DFT results

Task: estimate the r2SCAN ΔSCF result for a Zn atom (neighbours O at 1.98, 2.05 and 2.16 Å; H at 1.67 Å; nearest metal Zn at 2.85 Å; 1.67 Å from the defect) at interstitial H (charge -1; as H on metal; nearest metals Zn at 1.7 Å, Zn at 1.7 Å, Zn at 2.2 Å, Zn at 2.8 Å and Zn at 3.4 Å) in amorphous Ga-Zn oxide (Ga:Zn = 1:5) (remark: not checked against measurements; a learned potential made the glass; usually not the lowest form at this charge; without the cell's charged background, about 0.2 eV higher per unit of positive charge).
Answer: core-level Zn 2p binding-energy shift (relative to its element's mean in the defect-free film) 0.17 eV

Task: estimate the HSE06 ΔSCF on r2SCAN geometries result for a Zn atom (with a share of the trapped electrons; neighbours O at 1.92, 1.95 and 2.29 Å; nearest metal Zn at 2.43 Å; 2.55 Å from the defect) at interstitial H (charge -1; as a hydroxyl; nearest metals Zn at 2.4 Å, Zn at 2.4 Å, Zn at 2.5 Å, Zn at 2.6 Å and Zn at 2.6 Å) in amorphous oxide of In and Zn in the atomic ratio 1:5 (remark: not checked against measurements; a learned potential made the glass; it may ionize in a larger cell; metals trap two of the electrons, and in HSE06 such forms are almost never as stable as charge +1; includes a lasting rearrangement of the glass; without the cell's charged background, about 0.2 eV higher per unit of positive charge).
Answer: core-level Zn 2p binding-energy shift (relative to its element's mean in the defect-free film) -0.10 eV

Task: estimate the r2SCAN ΔSCF result for a W substitutional on In neighboring a Zn substitutional on In in bixbyite indium sesquioxide (charge +2, on the In site with 6 O at 2.13 to 2.23 Å, atom: Zn with 4 O at 1.96 to 2.15 Å, part of the defect) (remark: such values missed their lab check, which had only other elements).
Answer: core-level Zn 2p binding-energy shift (relative to Zn on In's site at charge -1) 1.34 eV, initial-state part of the Zn 2p shift (relative to Zn on In's site at charge -1) 1.53 eV and final-state (screening) part of the Zn 2p shift (relative to Zn on In's site at charge -1) -0.19 eV

Task: estimate the HSE06 ΔSCF on r2SCAN geometries result for a Zn atom (with a share of the trapped electrons; neighbours O at 1.95, 1.96 and 2.07 Å; nearest metal Zn at 2.45 Å; 1.98 Å from the defect) at an O vacancy holding one H (charge -1; as H on metal; the missing O was bonded to 1 Ga and 3 Zn; nearest metals Zn at 1.7 Å, Ga at 1.9 Å, Zn at 1.9 Å, Zn at 2.0 Å and Zn at 3.5 Å) in amorphous oxide of Ga and Zn in the atomic ratio 1:2 (remark: not checked against measurements; a learned potential made the glass; it may ionize in a larger cell; metals trap two of the electrons, and in HSE06 such forms are almost never as stable as charge +1; without the cell's charged background, about 0.2 eV higher per unit of positive charge).
Answer: core-level Zn 2p binding-energy shift (relative to its element's mean in the defect-free film) -0.54 eV

Task: estimate the r2SCAN ΔSCF result for a Zn atom (with a share of the trapped electrons; neighbours O at 1.98, 2.04 and 2.18 Å; nearest metal Ga at 2.61 Å; 1.67 Å from the defect) at an O vacancy (charge 0; the missing O was bonded to 1 Ga and 3 Zn; nearest metals Ga at 1.6 Å, Zn at 1.7 Å, Zn at 1.8 Å, Zn at 2.7 Å and Zn at 3.0 Å) in amorphous InGaZnO_x (In/Ga/Zn molar ratio 1/3/6) (remark: not checked against measurements; a learned potential made the glass).
Answer: core-level Zn 2p binding-energy shift (relative to its element's mean in the defect-free film) 0.27 eV

Q: What does HSE06 ΔSCF on r2SCAN geometries give for a Zn vacancy neighboring H in an interstitial position in zincblende zinc(II) selenide (charge -1, atom: Zn with 4 Se at 2.40 to 2.49 Å, 3.9 Å from the defect) (remark: such values missed their lab check, which had only other elements)?
A: The core-level Zn 2p binding-energy shift (relative to the perfect crystal) is -0.52 eV.

Q: What does LAK ΔSCF on r2SCAN geometries give for a Zn atom (neighbours O at 1.92, 1.95 and 1.97 Å; H at 1.63 Å; nearest metal Ga at 3.09 Å; 1.63 Å from the defect) at an O vacancy holding one H (charge -1; as H on metal; the missing O was bonded to 1 Ga and 3 Zn; nearest metals Zn at 1.7 Å, Zn at 1.9 Å, Ga at 2.2 Å, Zn at 2.6 Å and Ga at 3.2 Å) in amorphous oxide of Ga and Zn in the atomic ratio 1:1 (remark: not checked against measurements; a learned potential made the glass; metals trap two of the electrons; without the cell's charged background, about 0.2 eV higher per unit of positive charge)?
A: The core-level Zn 2p binding-energy shift (relative to its element's mean in the defect-free film) is -0.25 eV.

Q: What does HSE06 ΔSCF give for a Zn atom (bonded to 4 O at 1.92 to 2.07 Å; 2.4 Å from the defect's centre; 6.1 Å into the amorphous InGaZnO4 from the other interface) at an O vacancy with added H (charge +3; 6.3 Å into the amorphous InGaZnO4 from the interface) in a stack of a-SiO2/a-InGaZnO4 stack (remark: atoms' shifts narrowly missed their lab check; one small model of the interface; includes a wider rearrangement of the stack; an unsure alignment; atoms move off their sites; the passivant doesn't stay bonded at the defect)?
A: The core-level Zn 2p binding-energy shift (relative to the mean line inside the amorphous InGaZnO4 without the defect) is 0.62 eV.

Q: What does LAK ΔSCF on r2SCAN geometries give for a Zn atom (neighbours O at 1.90, 1.94 and 1.99 Å; H at 1.73 Å; nearest metal Ga at 2.63 Å; 1.73 Å from the defect) at an O vacancy with one H 2.8 Å away (charge -1; as H on metal; the missing O was bonded to 2 Ga and 1 Zn; the metals nearest to the vacant site are Ga at 1.5 Å, Ga at 1.5 Å, Zn at 2.6 Å, Ga at 3.5 Å and Zn at 3.5 Å) in amorphous oxide of Ga and Zn in the atomic ratio 2:1 (remark: not checked against measurements; a learned potential made the glass; metals trap two of the electrons; without the cell's charged background, about 0.2 eV higher per unit of positive charge)?
A: The core-level Zn 2p binding-energy shift (relative to its element's mean in the defect-free film) is -0.46 eV.

Task: estimate the HSE06 ΔSCF on r2SCAN geometries result for a Zn atom (neighbours O at 1.99, 2.06 and 2.07 Å; H at 1.64 Å; nearest metal In at 2.90 Å; 1.64 Å from the defect) at an O vacancy with one H 2.7 Å away (charge -1; as H on metal; the missing O was bonded to 1 In, 1 Ga and 1 Zn; the metals nearest to the vacant site are Ga at 1.6 Å, Zn at 1.7 Å, In at 2.3 Å, Zn at 3.2 Å and Zn at 3.7 Å) in amorphous InGaZnO_x (In/Ga/Zn molar ratio 5/1/6) (remark: not checked against measurements; a learned potential made the glass; it may ionize in a larger cell; metals trap two of the electrons, and in HSE06 such forms are almost never as stable as charge +1; without the cell's charged background, about 0.2 eV higher per unit of positive charge).
Answer: core-level Zn 2p binding-energy shift (relative to its element's mean in the defect-free film) -0.20 eV

Q: What does HSE06 ΔSCF on r2SCAN geometries give for a Zn atom (neighbours O at 1.97, 1.98 and 2.00 Å; H at 1.61 Å; nearest metal Zn at 2.82 Å; 1.61 Å from the defect) at an O vacancy holding one H (charge +1; as H on metal; the missing O was bonded to 1 In and 3 Zn; nearest metals Zn at 1.7 Å, Zn at 2.2 Å, In at 2.2 Å, Zn at 2.5 Å and Zn at 3.2 Å) in amorphous In-Zn oxide (In:Zn = 1:3) (remark: not checked against measurements; a learned potential made the glass; without the cell's charged background, about 0.2 eV higher per unit of positive charge)?
A: The core-level Zn 2p binding-energy shift (relative to its element's mean in the defect-free film) is 0.61 eV.

Q: What does PBEsol ΔSCF on r2SCAN geometries give for a N substitutional on P neighboring a Zn substitutional on Ga in zincblende gallium(III) phosphide [F-43m, no. 216] (charge -1, atom: Zn with 1 N at 2.13 Å and 3 P at 2.41 Å, part of the defect) (remark: such values missed their lab check, which had only other elements; one k-point can split like atoms by about 0.3 eV)?
A: The core-level Zn 2p binding-energy shift (relative to Zn on Ga's site at charge -1) is 0.08 eV.

Task: estimate the PBEsol ΔSCF on HSE06 geometries result for a Zn atom (bonded to 3 O at 1.88 Å; 2.6 Å from the defect's centre; 2.7 Å into the amorphous InGaZn4O7 from the interface) at an O vacancy (charge +2; 1.4 Å into the amorphous InGaZn4O7 from the interface) in a stack of a-Al2O3/a-InGaZn4O7 stack (remark: atoms' shifts narrowly missed their lab check; one small model of the interface).
Answer: core-level Zn 2p binding-energy shift (relative to the mean line inside the amorphous InGaZn4O7 without the defect) 0.98 eV, initial-state part of the Zn 2p shift (relative to the mean line inside the amorphous InGaZn4O7 without the defect) 1.24 eV and final-state (screening) part of the Zn 2p shift (relative to the mean line inside the amorphous InGaZn4O7 without the defect) -0.26 eV

Q: What does r2SCAN ΔSCF give for a Zn atom (neighbours O at 1.88, 1.89 and 2.02 Å; nearest metal Zn at 2.97 Å; 2.39 Å from the defect) at an O vacancy (charge +2; the missing O was bonded to 2 In and 2 Zn; nearest metals Zn at 2.4 Å, In at 2.6 Å, Zn at 2.6 Å, In at 2.7 Å and In at 3.3 Å) in amorphous In-Ga-Zn oxide (In:Ga:Zn = 5:1:3) (remark: not checked against measurements; a learned potential made the glass; includes a lasting rearrangement of the glass; without the cell's charged background, about 0.2 eV higher per unit of positive charge)?
A: The core-level Zn 2p binding-energy shift (relative to its element's mean in the defect-free film) is 0.92 eV.

Task: estimate the HSE06 ΔSCF on r2SCAN geometries result for a metal with a share of the trapped electrons at an O vacancy holding one H (charge -1; with two electrons trapped on metals) in amorphous InGaZnO_x (In/Ga/Zn molar ratio 1/1/4) (remark: not checked against measurements; a learned potential made the glass; without the cell's charged background, about 0.2 eV higher per unit of positive charge; most sites may ionize in a larger cell; some sites include a lasting rearrangement of the glass; most sites are probably less stable than at charge +1).
Answer: core-level Zn 2p binding-energy shift (relative to its element's mean in the defect-free film, lowest of 14 sites where that is Zn) -0.42 eV, core-level Zn 2p binding-energy shift (relative to its element's mean in the defect-free film, highest of 14 sites where that is Zn) 0.33 eV and core-level Zn 2p binding-energy shift (relative to its element's mean in the defect-free film, mean over the 9 sites where it's bonded to 3 O) -0.07 eV

Task: estimate the r2SCAN ΔSCF result for a Zn atom (neighbours O at 1.95, 1.96, 1.99 and 2.05 Å; nearest metal Ga at 2.99 Å) in amorphous In-Ga-Zn oxide (In:Ga:Zn = 2:3:1) (defect-free, quenched sample 7) (remark: not checked against measurements; a learned potential made the glass).
Answer: core-level Zn 2p binding-energy shift (relative to its element's mean in the defect-free film) -0.05 eV

Q: What does HSE06 ΔSCF on r2SCAN geometries give for a Zn atom (neighbours O at 1.91, 1.97, 1.98 and 2.06 Å; nearest metal Zn at 2.89 Å) in amorphous In-Ga-Zn oxide (In:Ga:Zn = 1:1:2) (defect-free, quenched sample 7) (remark: not checked against measurements; a learned potential made the glass)?
A: The core-level Zn 2p binding-energy shift (relative to its element's mean in the defect-free film) is -0.40 eV.

Q: What does r2SCAN ΔSCF give for a Zn atom (neighbours O at 1.92, 1.93 and 1.95 Å; H at 1.68 Å; nearest metal In at 2.99 Å; 1.68 Å from the defect) at an O vacancy holding two H (charge 0; as two H on metals; the missing O was bonded to 2 In and 1 Zn; nearest metals Zn at 1.8 Å, In at 1.9 Å, In at 2.4 Å, In at 3.1 Å and Zn at 3.6 Å) in amorphous oxide of In and Zn in the atomic ratio 1:2 (remark: not checked against measurements; a learned potential made the glass)?
A: The core-level Zn 2p binding-energy shift (relative to its element's mean in the defect-free film) is 0.36 eV.

Task: estimate the LAK ΔSCF on r2SCAN geometries result for a Zn atom (neighbours O at 1.90, 1.92 and 1.95 Å; H at 1.74 Å; nearest metal In at 2.84 Å; 1.74 Å from the defect) at interstitial H (charge -1; as H on metal; nearest metals Zn at 1.7 Å, In at 2.2 Å, In at 2.4 Å, Zn at 3.1 Å and In at 3.1 Å) in amorphous oxide of In and Zn in the atomic ratio 5:1 (remark: not checked against measurements; a learned potential made the glass; usually not the lowest form at this charge; includes a lasting rearrangement of the glass; without the cell's charged background, about 0.2 eV higher per unit of positive charge).
Answer: core-level Zn 2p binding-energy shift (relative to its element's mean in the defect-free film) -0.01 eV

Q: What does PBEsol ΔSCF on HSE06 geometries give for a Zn atom (bonded to 4 O at 1.90 to 2.05 Å; 3.6 Å from the defect's centre; 1.2 Å into the amorphous HfO2 from the interface) at an O vacancy (charge 0; 2.4 Å into the amorphous InGaZnO4 from the interface) in a stack of amorphous HfO2 on amorphous InGaZnO4 (remark: atoms' shifts narrowly missed their lab check; one small model of the interface; includes a wider rearrangement of the stack; atoms move off their sites; the band offset between the layers probably has the wrong sign)?
A: The core-level Zn 2p binding-energy shift (relative to the mean line inside the amorphous InGaZnO4 without the defect) is -0.18 eV, the initial-state part of the Zn 2p shift (relative to the mean line inside the amorphous InGaZnO4 without the defect) is -0.07 eV and the final-state (screening) part of the Zn 2p shift (relative to the mean line inside the amorphous InGaZnO4 without the defect) is -0.11 eV.

Q: What does LAK ΔSCF on r2SCAN geometries give for a Zn atom (with a share of the trapped electrons; neighbours O at 2.02, 2.08 and 2.10 Å; nearest metal Zn at 2.43 Å; 1.63 Å from the defect) at an O vacancy (charge 0; the missing O was bonded to 1 In, 1 Ga and 2 Zn; nearest metals Zn at 1.6 Å, Zn at 1.6 Å, In at 2.0 Å, Ga at 2.3 Å and Zn at 3.3 Å) in amorphous InGaZnO_x (In/Ga/Zn molar ratio 2/1/3) (remark: not checked against measurements; a learned potential made the glass)?
A: The core-level Zn 2p binding-energy shift (relative to its element's mean in the defect-free film) is -0.02 eV.

Q: What does HSE06 ΔSCF on r2SCAN geometries give for a Zn atom (with a share of the trapped electrons; neighbours O at 1.94 and 1.99 Å; H at 1.88 Å; nearest metal Zn at 2.76 Å; 1.88 Å from the defect) at an O vacancy holding one H (charge -1; as H on metal; the missing O was bonded to 1 In and 2 Zn; nearest metals Zn at 1.8 Å, In at 2.4 Å, Zn at 2.4 Å, In at 3.4 Å and Zn at 3.7 Å) in amorphous oxide of In and Zn in the atomic ratio 1:1 (remark: not checked against measurements; a learned potential made the glass; it may ionize in a larger cell; metals trap two of the electrons, and in HSE06 such forms are almost never as stable as charge +1; without the cell's charged background, about 0.2 eV higher per unit of positive charge)?
A: The core-level Zn 2p binding-energy shift (relative to its element's mean in the defect-free film) is -0.39 eV.

Q: What does r2SCAN ΔSCF give for a Zn atom (neighbours O at 1.95, 1.96 and 1.97 Å; H at 1.70 Å; nearest metal Ga at 2.96 Å; 1.7 Å from the defect) at interstitial H (charge -1; as H on metal; nearest metals Zn at 1.7 Å, Ga at 1.7 Å, Ga at 2.6 Å, Ga at 2.6 Å and Ga at 3.3 Å) in amorphous oxide of Ga and Zn in the atomic ratio 5:1 (remark: not checked against measurements; a learned potential made the glass; usually not the lowest form at this charge; without the cell's charged background, about 0.2 eV higher per unit of positive charge)?
A: The core-level Zn 2p binding-energy shift (relative to its element's mean in the defect-free film) is 0.09 eV.

Q: What does HSE06 ΔSCF give for a Zn atom (bonded to 2 O at 1.96 to 2.06 Å and 1 Hf at 3.06 Å; 1.5 Å from the defect's centre; 1.0 Å into the amorphous In3GaZn2O8 from the interface) at an O vacancy (charge 0; 0.1 Å into the amorphous HfO2 from the interface) in a stack of amorphous HfO2 on amorphous In3GaZn2O8 (remark: atoms' shifts narrowly missed their lab check; one small model of the interface)?
A: The core-level Zn 2p binding-energy shift (relative to the mean line inside the amorphous In3GaZn2O8 without the defect) is -0.60 eV.

Q: What does LAK ΔSCF on r2SCAN geometries give for a Zn atom (neighbours O at 2.00, 2.05, 2.06 and 2.09 Å; H at 1.70 Å; nearest metal Ga at 3.07 Å; 1.7 Å from the defect) at interstitial H (charge -1; as H on metal; nearest metals Zn at 1.7 Å, Zn at 1.8 Å, Ga at 3.1 Å, Zn at 3.1 Å and Ga at 3.2 Å) in amorphous InGaZnO_x (In/Ga/Zn molar ratio 3/2/1) (remark: not checked against measurements; a learned potential made the glass; usually not the lowest form at this charge; without the cell's charged background, about 0.2 eV higher per unit of positive charge)?
A: The core-level Zn 2p binding-energy shift (relative to its element's mean in the defect-free film) is -0.42 eV.

Task: estimate the r2SCAN ΔSCF on HSE06 geometries result for a Zn atom (bonded to 4 O at 1.94 to 2.04 Å; 3.0 Å from the defect's centre; 6.7 Å into the amorphous InGaZnO4 from the other interface) at an O vacancy with added 2 H (charge +4; 6.3 Å into the amorphous InGaZnO4 from the interface) in a stack of a-Al2O3/a-InGaZnO4 stack (remark: atoms' shifts narrowly missed their lab check; one small model of the interface; includes a wider rearrangement of the stack; an unsure alignment; the passivant doesn't stay bonded at the defect).
Answer: core-level Zn 2p binding-energy shift (relative to the same atom without the defect) 0.80 eV